the surface step CoCl$_2$* + SiCl$_3$* → CoCl* + SiCl$_4$* on the Co/Si-terminated (100) face of CoSi was studied in rev-vdW-DF2, where its Co-Cl distance in the transition state (breaking bond) equals 3.12 Å, its Cl-Si distance in the transition state (forming bond) equals 2.57 Å, its magnitude of the transition state's imaginary frequency (rigid slab) equals 37 cm-1, its net Bader charge on the adsorbate in the transition state equals -1.11 e and its zero-point correction to the forward barrier equals -0.02 eV.